First-principles data

Crystal	Symmetry	Method	G [GPa]	Young modulus [GPa]
ordered In0.75Al0.25N	I-42m, no. 121	r2SCAN	70	182
Hf2ZrSi2	Pmc21	r2SCAN	103	250